Simulation summary

We ran DFT-PBEsol on Br6CsI3Rb2 in C2/m and found that its energy relative to the composition-weighted average of CsIBr2 and RbIBr2 in their R-3m forms is 0.253 meV atom⁻¹.